DFT results

[r²SCAN+U] Ba2SrFe2O6 in #139: electron effective mass = 1.40 m_e
[r²SCAN+rVV10] LuBr3 in #12: electron effective mass = 0.95 m_e
[r²SCAN+U+rVV10] Cu2FeI4 in #121: electron effective mass = 12.00 m_e
[r2SCAN] NaLi2RhH6 in P-3m1: electron effective mass = 0.56 m_e